First-principles data

tetragonal MgInVO4 (space group No. 91) by r2SCAN+U -> size of the In NMR quadrupolar coupling CQ 40.9 MHz, highest ν_NQR(In) 6.37 MHz, EFG tensor eigenvalue Vzz for V -8.00 ×10²¹ V/m², ηQ(V) 0.34, size of the V NMR quadrupolar coupling CQ 10.1 MHz, highest ν_NQR(V) 2.13 MHz